First-principles data

## orthorhombic copper germanide, under uniaxial strain of -1% in the [001] direction
DFT (r2SCAN) results
longest distance from Cu to its first shell of neighbours: 2.648 Å
mean transverse strain: 0.383 %

## CuF3 (space group C2/m)
r²SCAN+D3(BJ) results
longest distance from Cu to its first shell of neighbours: 1.897 Å

## TaRuNiCu (space group Pmmm, No. 47)
DFT (r2SCAN) results
longest distance from Cu to its first shell of neighbours: 2.745 Å

## Cu₂HgSnSe₂Te₂ (space group Fmm2, No. 42), under uniaxial strain of +1% in the [010] direction
DFT (r2SCAN) results
longest distance from Cu to its first shell of neighbours: 2.565 Å
mean transverse strain: -0.329 %

## Cu3Ti-type Cu₃Sn, applied [010]–[100] shear of +3%
DFT (r2SCAN) results
remark: doubtful: two programs disagree under PBEsol
longest distance from Cu to its first shell of neighbours: 2.961 Å

## CuSnF₆ (space group P1̄, No. 2), under uniaxial strain of -3% in the [010] direction
hybrid DFT (HSE06) results
longest distance from Cu to its first shell of neighbours: 1.941 Å
mean transverse strain: 0.180 %

## MgCu₂SiS₄ (space group Pmn2₁, No. 31), biaxially strained by +1.5% in the (001) plane
DFT (r2SCAN) results
longest distance from Cu to its first shell of neighbours: 2.342 Å
strain normal to the (001) plane: -1.014 %

## Cu₂HgSiSeTe₃ (space group Cm, No. 8), under uniaxial strain of -2.4% in the [100] direction
DFT (r2SCAN) results
longest distance from Cu to its first shell of neighbours: 2.579 Å
mean transverse strain: 0.752 %

## SrCuAgGeS3Se (space group P1)
DFT (PBEsol) results
longest distance from Cu to its first shell of neighbours: 2.461 Å

## CuCl3 (space group C2/m), -3.6% uniaxial strain along [001]
r²SCAN+D3(BJ) results
longest distance from Cu to its first shell of neighbours: 2.334 Å
mean transverse strain: 0.811 %

## AgCu₂PS₄ (space group Pmn2₁, No. 31)
DFT (r2SCAN) results
longest distance from Cu to its first shell of neighbours: 2.313 Å

## CrCuTe₄ (space group P2/m, No. 10), biaxially strained by +1.5% in the (100) plane
DFT (r2SCAN) results
longest distance from Cu to its first shell of neighbours: 2.582 Å
strain normal to the (100) plane: -0.827 %